Simulation summary

compound & symmetry & case & functional & remark & result & measured \\
\hline
ordered Al$_{0.5}$Ga$_{0.5}$B$_{2}$ & Immm & - & GGA-PBEsol & - & reflectivity at 589 nm 79.95 %; n at 589 nm 1.318; 589 nm extinction coefficient 4.574; n at 193 nm 2.353; 193 nm extinction coefficient 3.024 & - \\
TiZrAl4 & F-43m & - & GGA-PBEsol & - & reflectivity at 589 nm 57.55 %; n at 589 nm 3.983; 589 nm extinction coefficient 3.563; n at 193 nm 0.968; 193 nm extinction coefficient 2.955 & - \\
FeNiMn2O6 & R3 & on the lattice of FeNiTi2O6 & GGA-PBEsol & doubtful: the run may have ended in a false, metastable or unconverged electronic or spin state & reflectivity at 589 nm 39.77 %; n at 589 nm 2.429; 589 nm extinction coefficient 2.091; n at 193 nm 1.464; 193 nm extinction coefficient 1.516 & - \\
Pd$_{5}$PbAs (palladium lead arsenide) & P4/mmm & - & r²SCAN & - & reflectivity at 589 nm 63.18 %; n at 589 nm 2.716; 589 nm extinction coefficient 3.962; n at 193 nm 1.559; 193 nm extinction coefficient 1.719 & - \\
NbNi intermetallic & P4/mmm & on the lattice of NbPd & GGA-PBEsol & - & reflectivity at 589 nm 57.76 %; n at 589 nm 2.598; 589 nm extinction coefficient 3.414; n at 193 nm 0.909; 193 nm extinction coefficient 1.980 & - \\
Ti$_{3}$Fe$_{4}$Ga intermetallic & P4/mmm & +4.5% biaxial strain in the (001) plane & TM & - & reflectivity at 589 nm 57.83 %; n at 589 nm 4.721; 589 nm extinction coefficient 3.471; n at 193 nm 1.200; 193 nm extinction coefficient 2.215 & - \\
TaP & I41md & +1.5% biaxial strain in the (100) plane & GGA-PBEsol & - & reflectivity at 589 nm 49.84 %; n at 589 nm 4.312; n at 193 nm 2.457; 193 nm extinction coefficient 2.700 & - \\
B2 NiTi & Pm-3m & at 4 GPa & TPSS & - & reflectivity at 589 nm 34.33 %; n at 589 nm 3.141; 589 nm extinction coefficient 1.408; n at 193 nm 0.819; 193 nm extinction coefficient 1.927 & - \\
Pt$_{2}$Si$_{3}$ (platinum silicide) & P6$_{3}$/mmc & +1% uniaxial strain along [11-20], other dimensions held & r²SCAN & - & reflectivity at 589 nm 44.83 %; n at 589 nm 2.751; 589 nm extinction coefficient 2.424; n at 193 nm 2.000; 193 nm extinction coefficient 1.888 & - \\
CaIrO3-type MgGeO$_{3}$ & - & +2% biaxial strain in the (100) plane & HSE06+BSE & - & reflectivity at 589 nm 10.29 %; n at 589 nm 1.945 & unstrained MgGeO3 (phase not stated): refractive index = 1.755 (at 589 nm, middle principal value) \\
PtCu$_{3}$ intermetallic & Pmm2 & - & GGA-PBEsol & - & reflectivity at 589 nm 63.14 %; n at 589 nm 2.393; 589 nm extinction coefficient 3.802; 193 nm extinction coefficient 1.684 & - \\
AgPtCuAl$_{5}$ intermetallic & P4mm & on the lattice of CoPtCuAl5 & GGA-PBEsol & - & reflectivity at 589 nm 75.04 %; n at 589 nm 2.756; 589 nm extinction coefficient 5.482; n at 193 nm 0.994; 193 nm extinction coefficient 1.915 & - \\
SrBPO$_{5}$ & P3$_{2}$21 & on the lattice of BaBPO5 & HSE06+BSE & - & reflectivity at 589 nm 6.637 %; n at 589 nm 1.694 & - \\
InSbSeTe2 & R3m & at 8 GPa & TPSS & - & reflectivity at 589 nm 60.06 %; n at 589 nm 4.714; 589 nm extinction coefficient 3.815; n at 193 nm 1.411; 193 nm extinction coefficient 2.054 & - \\
BeHg$_{3}$STe$_{3}$ & Pmm2 & - & SOGGA & - & reflectivity at 589 nm 38.60 %; n at 589 nm 3.478; 589 nm extinction coefficient 1.615; n at 193 nm 1.311; 193 nm extinction coefficient 2.143 & - \\
Nb$_{5}$Mo$_{3}$ intermetallic & P4/mmm & at 20 GPa & OFR2 & - & reflectivity at 589 nm 61.72 %; n at 589 nm 3.583; 589 nm extinction coefficient 4.054; n at 193 nm 1.035; 193 nm extinction coefficient 3.298 & - \\